DFT results

Task: estimate the rev-vdW-DF2//r2SCAN+rVV10 result for the reaction O-[C6H11]* + Hf(NMe2)4 → O-Hf(NMe2)3* + [C6H11]NMe2 (Hf(NMe2)4 = tetrakis(dimethylamido)hafnium) at a full inhibitor layer of 3-hexyne (bound by hexyne + H* → C6H11*; 2.5 per nm²), less one molecule per cell, on amorphous HfO2 with 6.7 OH per nm² (1.19 nm² cell) (remark: not checked against measurements; one patch of a glass that a learned potential made; the separated products may be too high).
Answer: reaction energy from the separated reactants to the separated products -1.02 eV

Q: What does rev-vdW-DF2 give for the CH₃NC(CH₃)NCH* → CH₃NC(CH₃)N* + CH* step on ruthenium/silicon-terminated CsCl-type RuSi(110) (remark: not checked against measurements)?
A: The energy change of the surface reaction, each species adsorbed on its own is 0.14 eV.

Task: estimate the rev-vdW-DF2//r2SCAN+rVV10 result for the reaction O-[C3H9Si]* + Hf(OiPr)4 → O-Hf(OiPr)3* + [C3H9Si]OiPr (Hf(OiPr)4 = tetraisopropoxohafnium) at a full inhibitor layer of (dimethylamino)trimethylsilane (bound by SiMe3(NMe2) + H* → SiC3H9* + C2H7N; 2.8 per nm²) on OH-terminated amorphous SiO₂ (4.1 OH nm⁻²) (1.45 nm² cell) (remark: not checked against measurements; one patch of a glass that a learned potential made; the separated products may be too high; the slab has a lower form).
Answer: reaction energy from the separated reactants to the separated products -0.18 eV

Q: What does r2SCAN+rVV10//rev-vdW-DF2 give for the surface reaction NH₃* + F* ⟶ NH₂* + HF* on the Mo(111) slab (remark: not checked against measurements)?
A: The energy change of the surface reaction, each species adsorbed on its own is 0.79 eV.

Q: What does rev-vdW-DF2 give for the reaction cyclo[CH2CH2CHCHCH]* → CpH* + H* on Si/Ti-terminated C54-TiSi2(131) (axes a < b < c) (remark: not checked against measurements)?
A: The energy change of the surface reaction, each species adsorbed on its own is 0.13 eV.

Task: estimate the RPBE//rev-vdW-DF2 result for N atom transfer from adsorbed HCN to the Si-terminated TaSi₂(10-12) surface, leaving CH* (remark: not checked against measurements; the surface itself rearranges).
Answer: energy change of the surface reaction, each species adsorbed on its own -0.91 eV

Q: What does HSE06-D3(BJ)//r2SCAN+rVV10 with a ωB97M-V cluster correction give for the reaction SiCl2(g) → SiCl2* (addition to dangling bonds; the Si atom bridges the two sites) at two bonded surface atoms (bare Ge and bare Ge) on H-terminated Ge(110) except at the reaction site (1.36 nm² cell) (remark: not checked against measurements)?
A: The energy of the product relative to the separated reactants is -1.53 eV.

Task: estimate the rev-vdW-DF2 result for CCHCHCO(a) → CHCHC(a) + CO(a) on the iridium (211) surface (remark: not checked against measurements).
Answer: energy change of the surface reaction, each species adsorbed on its own -1.26 eV

Q: What does RPBE//rev-vdW-DF2 give for the reaction CNC(CH3)NC* → CNC(CH2)NC* + H* on Rh(111) (remark: not checked against measurements)?
A: The energy change of the surface reaction, each species adsorbed on its own is 0.88 eV.

Task: estimate the r2SCAN+rVV10//rev-vdW-DF2 result for the dissociation of cyclo[CH₂CH₂CH₂CH₂CH₂]* into cyclo[CH₂CH₂CH₂CH₂CH]* and H* on the Si-terminated PtSi(011) surface (axes b < a < c) (remark: not checked against measurements).
Answer: energy change of the surface reaction, each species adsorbed on its own -1.40 eV

Q: What does RPBE//rev-vdW-DF2 give for the reaction Al(CH3CH(CH2)CH3)(CH2CHCH2)* → Al(CH3CH(CH2)CH3)* + CH2CHCH2* on Al/Ni-terminated NiAl(110) (remark: this method puts whole depositions too far uphill)?
A: The energy change of the surface reaction, each species adsorbed on its own is 0.01 eV.

Q: What does optB88-vdW//r2SCAN+rVV10 give for the reaction C2H5S* + H2O → EtSH + OH* at a full inhibitor layer of ethanethiol (bound by EtSH → C2H5S* + ½ H2; 6.3 per nm²) on bare Ru(0001) surface (1.57 nm² cell) (remark: r2SCAN+rVV10 missed its lab check on layers' densities and losses)?
A: The ΔEr for forming the adsorbed products from the non-interacting reactants is 0.72 eV, the reaction energy from the separated reactants to the separated products is 1.01 eV and the product desorption energy is 0.29 eV.

Q: What does optB88-vdW//rev-vdW-DF2 give for the formation of MoO₂(NH)Br* and HBr* from MoO₂(HBr)(NH)Br* on the Mo/N-terminated (001) facet of β-phase Mo₂N (remark: this method puts whole depositions too far uphill; the program warned about an electronic state)?
A: The energy change of the surface reaction, each species adsorbed on its own is -0.29 eV.

Q: What does rev-vdW-DF2//r2SCAN+rVV10 give for the reaction BCl3(g) → BCl2* + Cl* (dissociative adsorption) at two top atoms that surface each other across a trough (bare Si and bare Si) on H-terminated Si(110) except at the reaction site (1.25 nm² cell) (remark: not checked against measurements)?
A: The energy of the product relative to the separated reactants is -2.31 eV.

Task: estimate the optB88-vdW//r2SCAN+rVV10 result for the reaction Ru(tmm)(CO)3 → Ru(tmm)(CO)2* + CO (Ru(tmm)(CO)3 = tricarbonyl(trimethylenemethane)ruthenium) at a full inhibitor layer of butylamine (bound by BuNH2 → C4H11N*; 1.7 per nm²), less one molecule per cell, on non-crystalline Si₃N₄ with 4.3 surface NH₂ and 4.3 surface NH per square nanometer (1.16 nm² cell) (remark: not checked against measurements; its edge-sharing tetrahedra may be unusually reactive; one patch of a glass that a learned potential made; other bonds change too; the slab has a lower form).
Answer: ΔEr for forming the adsorbed products from the non-interacting reactants -0.10 eV and reaction energy from the separated reactants to the separated products 0.22 eV

Task: estimate the r2SCAN+rVV10//rev-vdW-DF2 result for the surface reaction CH₂CH* + O* ⟶ CH₂C* + OH* on the Ni(111) slab (remark: not checked against measurements).
Answer: energy change of the surface reaction, each species adsorbed on its own -0.22 eV

Q: What does rev-vdW-DF2 give for the surface reaction CH₃C(CH)CH_ads → CH₃CCH_ads + CH_ads at the Al/Rh-terminated (110) surface of RhAl (remark: not checked against measurements)?
A: The energy change of the surface reaction, each species adsorbed on its own is 0.14 eV.

Task: estimate the rev-vdW-DF2 result for cyclo[CH₂CH₂CH₂CH₂CH₂CH]* → cyclo[CH₂CH₂CH₂CH₂CHCH]* + H* on Si-terminated tetragonal MoSi₂(112) (remark: not checked against measurements).
Answer: energy change of the surface reaction, each species adsorbed on its own 0.30 eV

Q: What does optB88-vdW//rev-vdW-DF2 give for the reaction Hf(cyclo[CCHCHCHCH])* → Hf* + cyclo[CCHCHCHCH]* on Si-terminated HfSi(210) (axes b < c < a) (remark: this method puts whole depositions too far uphill)?
A: The energy change of the surface reaction, each species adsorbed on its own is 1.14 eV.

Task: estimate the PBE0-D3(BJ) on r2SCAN+rVV10 geometries result for the reaction Si-O + H2O → Si-OH + H-O of one molecule with one Si-O bond in amorphous Si₄₀O₇₀ (SiOₓ, x = 1.75) (at one 1.64 Å bond picked for a low transition state and for a low product, with the attacked Si bonded to 3 O and 1 Si, and the leaving O to 2 Si at an angle of 139° to the bond) (remark: the same calculation in r2SCAN+rVV10 missed its lab check on reaction energies; the glass is a bond-switching model).
Answer: net reaction energy E_rxn (reference: molecule in vacuum and empty glass matrix, negative values favorable) -0.62 eV

Q: What does r2SCAN+rVV10//rev-vdW-DF2 give for Cl atom transfer from adsorbed Al(C₂H₅)₂Cl to the Al-terminated Al₃Ti(110) surface, leaving Al(C₂H₅)₂* (remark: this method puts whole depositions too far uphill)?
A: The energy change of the surface reaction, each species adsorbed on its own is 0.00 eV.

Q: What does rev-vdW-DF2 give for the elementary step AlH(CH₃)₂* + * → AlH(CH₃)* + CH₃* on Al-terminated Al₃Ta(110) (remark: this method puts whole depositions too far uphill)?
A: The energy change of the surface reaction, each species adsorbed on its own is 0.29 eV.

Q: What does RPBE//r2SCAN+rVV10 give for the reaction BH2* + H* → BH* + H2(g) (elimination from an adsorbed fragment; the group's H leaves with the other site's H) at neighbouring atoms of two dimers in one row (Ge-BH2 and Ge-H) on otherwise H-saturated Si(001)(2×1) (2.36 nm² cell) (remark: not checked against measurements; the surface rearranged as it relaxed)?
A: The reaction energy including product desorption, at the best site found is 0.53 eV.

Q: What does rev-vdW-DF2 give for the reaction SiFCH3* → CH3* + SiF* on Si-terminated CoSi2(111) (remark: not checked against measurements)?
A: The energy change of the surface reaction, each species adsorbed on its own is 0.17 eV.

Q: What does optB88-vdW//rev-vdW-DF2 give for Al(N(CH₃)₂)Cl* → Al(N(CH₃)₂)* + Cl* on the Al-terminated γ-TiAl(110) surface (remark: this method puts whole depositions too far uphill)?
A: The energy change of the surface reaction, each species adsorbed on its own is 0.84 eV.

Task: estimate the optB88-vdW//rev-vdW-DF2 result for *AlCl₂ → *AlCl + *Cl on the Al/Sc-terminated Al₃Sc(111) facet (remark: this method puts whole depositions too far uphill).
Answer: energy change of the surface reaction, each species adsorbed on its own -0.04 eV

Task: estimate the r2SCAN+rVV10//rev-vdW-DF2 result for the reaction OH* → H* + O* on Si-terminated tetragonal WSi2(112) (remark: not checked against measurements; the surface itself rearranges).
Answer: energy change of the surface reaction, each species adsorbed on its own -0.21 eV

Task: estimate the r2SCAN+rVV10//rev-vdW-DF2 result for the surface reaction CCHCHCHC* + O* ⟶ CCHCCHC* + OH* on the Co(0001) slab (remark: not checked against measurements; its magnetic state may differ from rev-vdW-DF2's).
Answer: energy change of the surface reaction, each species adsorbed on its own 0.85 eV

Task: estimate the PBE0-D3(BJ) on r2SCAN+rVV10 geometries result for the reaction Si-N + HF → Si-F + H-N of one molecule with one Si-N bond in vitreous Si₂N₂O (mean over 3 typical bonds) (remark: the same calculation in r2SCAN+rVV10 missed its lab check on reaction energies; a learned potential made the glass; many such bonds gave no path; at some sites the attacked bond doesn't fully break).
Answer: net reaction energy E_rxn (reference: molecule in vacuum and empty glass matrix, negative values favorable) 0.28 eV

Q: What does ωB97M-V//r2SCAN+rVV10 give for the reaction O-H* + HfCl4 → O-HfCl3* + HCl at a full inhibitor layer of butanethiol (bound by BuSH + OH* → C4H9S* + H2O; 2.7 per nm²) on OH-terminated amorphous TiO₂ (4.1 OH nm⁻²) (1.46 nm² cell) (remark: not checked against measurements; one patch of a glass that a learned potential made)?
A: The ΔEr for forming the adsorbed products from the non-interacting reactants is -1.16 eV and the reaction energy from the separated reactants to the separated products is -0.59 eV.

Q: What does optB88-vdW//rev-vdW-DF2 give for the reaction Al(CH3)3I* → Al(CH3)2I* + CH3* on Al-terminated θ-CuAl2(001) (remark: this method puts whole depositions too far uphill)?
A: The energy change of the surface reaction, each species adsorbed on its own is -0.50 eV.

Task: estimate the r2SCAN+rVV10//rev-vdW-DF2 result for the reaction CHNH2* → NH2* + CH* on Si-terminated Mo3Si(110) (remark: not checked against measurements).
Answer: energy change of the surface reaction, each species adsorbed on its own -0.41 eV